[PBEsol+SOC] FeAu7 in Fm-3m (remark: not the ground state): density of states within about 0.2 eV of the Fermi level = 0.931 states/eV per atom, largest spin moment on one atom = 3.080 μB, largest orbital moment on one atom, in size = 0.029 μB